First-principles data

A Si dangling bond (backed by three Si, a model of the Pb1 centre) with added F near the interface of SiO2/Si(001) (0.7 Å from interface 2 on the Si side) was studied in HISS (remark: one site in one model; shallow levels aren't counted; a lower structure may be missing), where its charge state stable for all Fermi levels in the Si band gap equals 0.00 e.